At the DFT-LDA level, CoIrSb2P2 [Pc] (remark: doubtful: it includes the strain energy of another functional's geometry) shows a mixing enthalpy with respect to P21/c IrSbP and P21/c CoSbP of 21.94 meV/atom.